Calculated properties

When cubic perovskite barium tin oxide is calculated with DFT (PBE), the incompressibility is 135 GPa. Experimentally, BaSnO3 (Pm-3m) has a bulk modulus of 146 GPa (cubic, ceramic).